Calculated properties

## scandium ruthenium platinum silicide Sc$_2$RuPt$_3$Si$_4$ in P$\bar{4}$m2
DFT-r2SCAN results
EFG tensor eigenvalue V$_{zz}$ for Ru: 0.80 ×10²¹ V/m²

## Sc3OsC3 in Cmcm
DFT-r2SCAN results
EFG tensor eigenvalue V$_{zz}$ for Os: -42.3 ×10²¹ V/m²
η of the EFG at Os: 0.45
absolute value of the nuclear quadrupole coupling constant of osmium: 880 MHz
highest pure quadrupole resonance frequency of osmium: 454 MHz

## lanthanum hafnium gold arsenide LaHfAuAs$_3$ in P2$_1$/m
DFT-r2SCAN results
EFG tensor eigenvalue V$_{zz}$ for Au: 14.3 ×10²¹ V/m²
η of the EFG at Au: 0.00
absolute value of the nuclear quadrupole coupling constant of gold: 189 MHz
highest pure quadrupole resonance frequency of gold: 94.4 MHz

## intermetallic Zr$_2$IrAl$_3$ in R$\bar{3}$m
DFT-r2SCAN results
EFG tensor eigenvalue V$_{zz}$ for Zr: 0.45 ×10²¹ V/m²
highest pure quadrupole resonance frequency of zirconium: 0.578 MHz
EFG tensor eigenvalue V$_{zz}$ for Ir: 13.8 ×10²¹ V/m²
η of the EFG at Ir: 0.00

## Ca6RhPt in Amm2
r2SCAN+rVV10 results
EFG tensor eigenvalue V$_{zz}$ for Pt: 11.4 ×10²¹ V/m²
η of the EFG at Pt: 0.48

## zirconium gold carbide Zr$_4$AuC$_2$ in Cmcm
DFT-r2SCAN results
EFG tensor eigenvalue V$_{zz}$ for Au: 28.0 ×10²¹ V/m²
η of the EFG at Au: 0.87
absolute value of the nuclear quadrupole coupling constant of gold: 371 MHz
highest pure quadrupole resonance frequency of gold: 208 MHz

## PdAuSb in I4mm
DFT-r2SCAN results
EFG tensor eigenvalue V$_{zz}$ for Au: -13.1 ×10²¹ V/m²
η of the EFG at Au: 0.00

## mercury aluminum oxide HgAl$_4$O$_7$ in C2/c
DFT-r2SCAN results
EFG tensor eigenvalue V$_{zz}$ for Hg: -12.0 ×10²¹ V/m²
η of the EFG at Hg: 0.16
absolute value of the nuclear quadrupole coupling constant of mercury: 112 MHz
highest pure quadrupole resonance frequency of mercury: 56.2 MHz

## iron gold bromide FeAuBr$_5$ in C2/c
r2SCAN+U+rVV10 results
EFG tensor eigenvalue V$_{zz}$ for Au: 11.4 ×10²¹ V/m²
η of the EFG at Au: 0.90
absolute value of the nuclear quadrupole coupling constant of gold: 151 MHz
highest pure quadrupole resonance frequency of gold: 85.0 MHz

## Cu$_2$HgGeSe$_2$S$_2$ in Fmm2
DFT-r2SCAN results
EFG tensor eigenvalue V$_{zz}$ for Hg: 10.2 ×10²¹ V/m²
η of the EFG at Hg: 0.84

## Lu2Pt in Pnma
DFT-r2SCAN results
EFG tensor eigenvalue V$_{zz}$ for Pt: 15.4 ×10²¹ V/m²
η of the EFG at Pt: 0.73

## thallium copper mercury chloride Tl$_2$CuHgCl$_6$ in C2/m
r2SCAN+U+rVV10 results
EFG tensor eigenvalue V$_{zz}$ for Hg: -47.6 ×10²¹ V/m²
η of the EFG at Hg: 0.18
absolute value of the nuclear quadrupole coupling constant of mercury: 445 MHz
highest pure quadrupole resonance frequency of mercury: 224 MHz

## PtGeTe in Pmn2$_1$
DFT-r2SCAN results
EFG tensor eigenvalue V$_{zz}$ for Pt: -2.68 ×10²¹ V/m²
η of the EFG at Pt: 0.90

## intermetallic EuIrIn$_4$ in Pmma
DFT-r2SCAN results
EFG tensor eigenvalue V$_{zz}$ for Ir: 0.88 ×10²¹ V/m²
η of the EFG at Ir: 0.47

## Fe5Ir in Cmmm
DFT-r2SCAN results
EFG tensor eigenvalue V$_{zz}$ for Ir: 3.47 ×10²¹ V/m²
η of the EFG at Ir: 0.30
absolute value of the nuclear quadrupole coupling constant of iridium: 68.4 MHz
highest pure quadrupole resonance frequency of iridium: 34.7 MHz

## hafnium iridium germanide Hf$_2$Ir$_5$Ge in Pbam
DFT-r2SCAN results
EFG tensor eigenvalue V$_{zz}$ for Hf: -7.17 ×10²¹ V/m²
absolute value of the nuclear quadrupole coupling constant of hafnium: 584 MHz
highest pure quadrupole resonance frequency of hafnium: 125 MHz